First-principles data

HSE06+SOC gives n-type conduction in BiB2O4F (space group P32) a maximum S²σ/τ at 300 K of 6.7 ×10¹⁰ W/(m K² s), a maximum S²σ/τ at 600 K of 7.9 ×10¹⁰ W/(m K² s) and a maximum S²σ/τ at 900 K of 8.4 ×10¹⁰ W/(m K² s).
HSE06+SOC gives free holes in InTiSbO6 (space group P-31c) a maximum S²σ/τ at 300 K of 27 ×10¹⁰ W/(m K² s), a maximum S²σ/τ at 600 K of 34 ×10¹⁰ W/(m K² s) and a maximum S²σ/τ at 900 K of 35 ×10¹⁰ W/(m K² s).
r2SCAN+SOC gives n-type conduction in BaAl2Ti2O8 (space group P-3) (remark: The electrons are so heavy that they may hop rather than move in bands, which the calculation assumes) a maximum S²σ/τ at 300 K of 14 ×10¹⁰ W/(m K² s), a maximum S²σ/τ at 600 K of 12 ×10¹⁰ W/(m K² s) and a maximum S²σ/τ at 900 K of 9.5 ×10¹⁰ W/(m K² s).
HSE06+SOC predicts that free holes in Sr3Lu2O6 (space group I4/mmm) has a (PF/τ)_max (300 K, abs(S) ≥ 100 μV/K) of 13 ×10¹⁰ W/(m K² s).
r2SCAN+SOC predicts that free holes in MgCdO2 (space group R-3m) has a maximum S²σ/τ at 300 K of 83 ×10¹⁰ W/(m K² s), a maximum S²σ/τ at 600 K of 130 ×10¹⁰ W/(m K² s) and a maximum S²σ/τ at 900 K of 160 ×10¹⁰ W/(m K² s).
HSE06+SOC predicts that electrons in CdC10N2H8I2 (space group Cmmm) has a maximum S²σ/τ at 300 K of 5.2 ×10¹⁰ W/(m K² s), a maximum S²σ/τ at 600 K of 7.7 ×10¹⁰ W/(m K² s) and a maximum S²σ/τ at 900 K of 8.7 ×10¹⁰ W/(m K² s).
r2SCAN+SOC predicts that n-type conduction in Ba3Si4 (space group P42/mnm) (remark: The undoped crystal's own electrons and holes change the coefficient by 10 μV/K or more up to 10¹⁹ per cm³ at 300 K, up to 10²⁰ at 600 K and up to 10²⁰ at 900 K, and the second set's often at heavier doping and lower temperature too. Those values hang on the gap, and on giving electrons and holes the same relaxation time. r2SCAN usually makes a gap too narrow. HSE06 gives these bands a gap of 0.33 eV) has a (PF/τ)_max (300 K, abs(S) ≥ 100 μV/K) of 3.4 ×10¹⁰ W/(m K² s).
r2SCAN+SOC predicts that n-type conduction in CsK2Ho(PO4)2 (space group P-3m1) has a (PF/τ)_max (300 K, abs(S) ≥ 100 μV/K) of 2.8 ×10¹⁰ W/(m K² s) and a (PF/τ)_max (600 K, abs(S) ≥ 100 μV/K) of 10 ×10¹⁰ W/(m K² s).
HSE06+SOC gives n-type conduction in tin(II) telluride (SnTe) (space group R3m) a maximum S²σ/τ at 300 K of 29 ×10¹⁰ W/(m K² s), a maximum S²σ/τ at 600 K of 110 ×10¹⁰ W/(m K² s) and a maximum S²σ/τ at 900 K of 230 ×10¹⁰ W/(m K² s).
HSE06+SOC predicts that n-type conduction in HfZr2Pt4Sb4 (space group I-42m) has a maximum S²σ/τ at 300 K of 8.7 ×10¹⁰ W/(m K² s), a maximum S²σ/τ at 600 K of 29 ×10¹⁰ W/(m K² s) and a maximum S²σ/τ at 900 K of 51 ×10¹⁰ W/(m K² s).
HSE06+SOC gives n-type conduction in LiAlP2S6 (space group C2/c) a maximum S²σ/τ at 300 K of 17 ×10¹⁰ W/(m K² s), a maximum S²σ/τ at 600 K of 32 ×10¹⁰ W/(m K² s) and a maximum S²σ/τ at 900 K of 44 ×10¹⁰ W/(m K² s).
HSE06+SOC gives n-type conduction in RhSbP (space group P21/c) a (PF/τ)_max (300 K, abs(S) ≥ 100 μV/K) of 22 ×10¹⁰ W/(m K² s).
HSE06+SOC predicts that electrons in Li2BaMg2Ge2 (space group R-3m) has a maximum S²σ/τ at 300 K of 8.9 ×10¹⁰ W/(m K² s), a maximum S²σ/τ at 600 K of 24 ×10¹⁰ W/(m K² s) and a maximum S²σ/τ at 900 K of 41 ×10¹⁰ W/(m K² s).
HSE06+SOC gives n-type conduction in In4GeSb2Te (space group I-42m) a (PF/τ)_max (600 K, abs(S) ≥ 100 μV/K) of 1.6 ×10¹⁰ W/(m K² s).
HSE06+SOC gives electrons in Ag2GeS3 (space group Cmc21) a maximum S²σ/τ at 300 K of 1.8 ×10¹⁰ W/(m K² s), a maximum S²σ/τ at 600 K of 4.9 ×10¹⁰ W/(m K² s) and a maximum S²σ/τ at 900 K of 8.3 ×10¹⁰ W/(m K² s).
r2SCAN+SOC gives holes in Cu2SiSe3 (space group Cc) (remark: The undoped crystal's own electrons and holes change the coefficient by 10 μV/K or more up to 10¹⁸ per cm³ at 600 K and up to 10¹⁹ at 900 K, and the second set's often at heavier doping and lower temperature too. Those values, of which some even have their sign reversed, hang on the gap, and on giving electrons and holes the same relaxation time. r2SCAN usually makes a gap too narrow. HSE06 gives these bands a gap of 1.37 eV) a maximum S²σ/τ at 300 K of 15 ×10¹⁰ W/(m K² s), a maximum S²σ/τ at 600 K of 36 ×10¹⁰ W/(m K² s) and a maximum S²σ/τ at 900 K of 51 ×10¹⁰ W/(m K² s).
HSE06+SOC gives n-type conduction in Sr4HfO6 (space group R-3c) a maximum S²σ/τ at 300 K of 23 ×10¹⁰ W/(m K² s), a maximum S²σ/τ at 600 K of 37 ×10¹⁰ W/(m K² s) and a maximum S²σ/τ at 900 K of 40 ×10¹⁰ W/(m K² s).
HSE06+SOC gives n-type conduction in Ba4CaF10 (space group I4/m) a maximum S²σ/τ at 300 K of 3.0 ×10¹⁰ W/(m K² s), a maximum S²σ/τ at 600 K of 8.5 ×10¹⁰ W/(m K² s) and a maximum S²σ/τ at 900 K of 15 ×10¹⁰ W/(m K² s).
HSE06+SOC gives free holes in CuZn2GaS4 (space group I-42m) a maximum S²σ/τ at 300 K of 18 ×10¹⁰ W/(m K² s), a maximum S²σ/τ at 600 K of 48 ×10¹⁰ W/(m K² s) and a maximum S²σ/τ at 900 K of 73 ×10¹⁰ W/(m K² s).
HSE06+SOC gives electrons in AgMg2InTe4 (space group I-42m) a maximum S²σ/τ at 300 K of 3.6 ×10¹⁰ W/(m K² s), a maximum S²σ/τ at 600 K of 12 ×10¹⁰ W/(m K² s) and a maximum S²σ/τ at 900 K of 22 ×10¹⁰ W/(m K² s).
HSE06+SOC predicts that n-type conduction in PbPtF6 (space group R-3m) has a (PF/τ)_max (300 K, abs(S) ≥ 100 μV/K) of 3.2 ×10¹⁰ W/(m K² s) and a (PF/τ)_max (600 K, abs(S) ≥ 100 μV/K) of 11 ×10¹⁰ W/(m K² s).
r2SCAN+SOC predicts that n-type conduction in zircon-type holmium orthovanadate has a maximum S²σ/τ at 300 K of 4.4 ×10¹⁰ W/(m K² s), a maximum S²σ/τ at 600 K of 12 ×10¹⁰ W/(m K² s) and a maximum S²σ/τ at 900 K of 20 ×10¹⁰ W/(m K² s).
HSE06+SOC gives n-type conduction in cubic magnesium peroxide a maximum S²σ/τ at 300 K of 56 ×10¹⁰ W/(m K² s), a maximum S²σ/τ at 600 K of 76 ×10¹⁰ W/(m K² s) and a maximum S²σ/τ at 900 K of 84 ×10¹⁰ W/(m K² s).
r2SCAN+SOC predicts that holes in LaPtSbO6 (space group P312) (remark: The holes are so heavy that they may hop rather than move in bands, which the calculation assumes) has a maximum S²σ/τ at 300 K of 12 ×10¹⁰ W/(m K² s), a maximum S²σ/τ at 600 K of 13 ×10¹⁰ W/(m K² s) and a maximum S²σ/τ at 900 K of 12 ×10¹⁰ W/(m K² s).